Calculations on thermal ALD of Rh on Rh(111) from alternating pulses of (η5-C5H5)Rh(CO)2 and H$_2$O$_2$ (doses: 10 Pa for 2 s then 100 Pa for 10 s, with 5 s purges) with a mean-field microkinetic model on optB88-vdW//rev-vdW-DF2 (worse than guessing on published processes) (remark: this model missed its lab check; depends on steps whose barriers are unknown; the model has no sink for the precursor's carbon, so any that stays limits growth; self-limited growth) yield a net number of Rh atoms deposited per unit area per cycle at 200 °C of 11 atoms/nm², a net number of Rh atoms deposited per unit area per cycle at 300 °C of 7.0 atoms/nm² and a net number of Rh atoms deposited per unit area per cycle at 400 °C of 4.8 atoms/nm².